DFT results

optB86b-vdW predicts that Y4As3 (space group R-3m) has a mean atomic volume of 26 Å3/atom. r²SCAN gives Y2InSn3 (space group Cmmm) a signed spin polarisation of the current (majority +, minority −) of 0.00 %, a smallest unscreened plasma frequency for any polarisation direction of 4.65 eV, a max. eigenvalue of the ω_p tensor of 5.64 eV, a product of bulk resistivity and electron mean free path of 16.0 10⁻¹⁶ Ω m², a best-axis ρλ product of 13.0 10⁻¹⁶ Ω m² and a ρ_0λ along the worst transport axis of 19.2 10⁻¹⁶ Ω m². r²SCAN gives the (100) face of Ti2Ni2In (space group P4_2/mnm) (non-spin-polarized) a surface formation energy of 2.1 J m⁻². r²SCAN predicts that NaCa3MgFeSi4O14 (space group P1) has a bulk modulus B of 83 GPa. r²SCAN+D4 predicts that Cd3I2 (space group C2/m) has a mean atomic volume of 34 Å3/atom. r²SCAN+U predicts that TiV2O6 (space group Cm) has a formation energy from the elements of -2.7 eV per atom. r²SCAN+D4 gives Nb3Te2 (space group I4/mmm) a calculated energy gap of 0.0 eV. r²SCAN predicts that BaFe2OS2 (space group Pmmn) has a ρ of 4.48 g/cc, an energy relative to competing phases of 16 meV per atom and a cohesive energy of 4.85 eV per atom.